Calculated properties

## VTiSiC3 (space group P3m1), at 6 GPa
hybrid DFT (HSE06) results
lowest optical phonon frequency at Γ (imaginary shown as negative): 107.5 cm^-1

## trigonal BaPtBiO$_{6}$ (space group P312, no. 149), -0.5% uniaxial strain along [11-20]
DFT-PBEsol results
electronic DOS in a window of about ±0.2 eV centered on the Fermi energy: 0.831 states/eV per atom
E(ε) − E(0): 0.112 meV atom⁻¹
σ$_{uniaxial}$ (tensile > 0): -0.421 GPa

## monoclinic KAgPCl$_{6}$ (space group C2, no. 5)
DFT-PBEsol results
mean atomic volume: 27.3 Å³ per atom

## tetragonal KLiS (space group P4/nmm, no. 129)
WC results
remark: doubtful
hole effective mass (harmonic mean over directions): 1.103 m₀

## orthorhombic Y$_{2}$Mn$_{2}$IrRuGe$_{4}$ (space group C222, no. 21)
PBEsol+DMFT results
theoretical bandgap: 0.00 eV

## orthorhombic ZrTiPbO$_{2}$ (space group Cmcm, no. 63)
SevenNet-l3i5 (machine-learned potential) results
remark: doubtful: it relaxed to a cell whose proportions differ from the given one's by over 8%
mean atomic volume: 16.3 Å³ per atom

## triclinic BaCl$_{4}$ (space group P$\bar{1}$, no. 2)
DFT (r2SCAN) results
theoretical E$_{g}$^dir: 3.000 eV

## GaAl3P3Sb (space group P3m1)
PBE0 results
mean atomic volume: 22.5 Å³ per atom

## tetragonal AgGa$_{5}$S$_{4}$Se$_{4}$ (space group P$\bar{4}$2m, no. 111)
DFT (r2SCAN) results
ΔE$_{f}$: -0.71 eV per atom

## Nb4N5 (space group I4/m), +1.5% uniaxial strain along [100], other dimensions held
v2-sregTM results
electronic DOS in a window of about ±0.2 eV centered on the Fermi energy: 0.230 states/eV per atom

## monoclinic GaAl$_{3}$N$_{3}$P (space group Cm, no. 8)
hybrid DFT (HSE06) results
mean atomic volume: 12.8 Å³ per atom

## monoclinic Hf$_{2}$ZrSe$_{4}$S$_{2}$ (space group Cm, no. 8)
DFT (r2SCAN) results
electron band mass: 0.57 m₀

## rhombohedral K$_{2}$RbBiF$_{6}$ (space group R3, no. 146)
hybrid DFT (HSE06) results
theoretical bandgap: 6.25 eV

## tetragonal ScTi$_{5}$W$_{2}$Zn$_{4}$ (space group I4/mmm, no. 139)
r2SCAN+D3(BJ)-ATM results
net spin moment: 0.10 μB per atom

## cubic Tl$_{2}$SBr$_{6}$ (space group Fm$\bar{3}$m, no. 225)
DFT-PBEsol results
ΔE$_{f}$: -0.53 eV per atom

## CuAu-I ordered In$_{0.5}$Ga$_{0.5}$As (space group P$\bar{4}$m2, no. 115)
DFT (r2SCAN) results
remark: doubtful: the differences between the cells may be largely numerical noise or rounding
lowest optical phonon frequency at Γ (imaginary shown as negative): 70.81 cm^-1

## RbK4AuAs2 (space group R-3m)
DFT (r2SCAN) results
lowest optical phonon frequency at Γ (imaginary shown as negative): 44.12 cm^-1
average electronic part of the relative permittivity: 5.686
polarization-averaged long-wavelength refractive index: 2.385

## rhombohedral CdAl$_{4}$As$_{4}$S (space group R3m, no. 160), -0.5% biaxial strain in the (10-10) plane
DFT-PBEsol results
remark: without LO-TO splitting
ω$_{max}$(Γ): 450 cm^-1

## tetragonal TiIrRhSn (space group I$\bar{4}$m2, no. 119)
r2SCAN+SOC results
mean atomic volume: 15.6 Å³ per atom

## orthorhombic PdAg$_{5}$ (space group Cmmm, no. 65), +1.6% biaxial strain in the (100) plane
r2SCAN+D3(BJ)-ATM results
mean atomic volume: 16.7 Å³ per atom

## orthorhombic ZrIrPtNi (space group Pmmm, no. 47)
hybrid DFT (HSE06) results
remark: without LO-TO splitting
ω$_{max}$(Γ): 222 cm^-1

## rhombohedral MnCo$_{4}$Ga$_{3}$ (space group R$\bar{3}$m, no. 166)
r2SCAN+rVV10 results
electronic DOS in a window of about ±0.2 eV centered on the Fermi energy: 0.532 states/eV per atom
spin polarization near E$_{F}$: 27.71 %
max. atomic spin moment m$_{s}$: 3.334 μB

## trigonal CsKHfF$_{6}$ (space group P312, no. 149)
DFT-PBEsol results
lowest optical phonon frequency at Γ (imaginary shown as negative): 29.04 cm^-1
average electronic part of the relative permittivity: 1.926
polarization-averaged long-wavelength refractive index: 1.388
birefringence (n$_{e}$ − n$_{o}$): -0.021

## trigonal ordered Mg$_{0.25}$Cd$_{0.75}$S (space group P3m1, no. 156)
hybrid DFT (HSE06) results
theoretical bandgap: 2.52 eV